PBEsol run on orthorhombic ordered BaSe0.25Te0.75 [Pmmm], v_Ba⁰ (site 1 of 3), 32 atoms per supercell, pure elements as reference (remark: doubtful) finished: E_f = 6.2 eV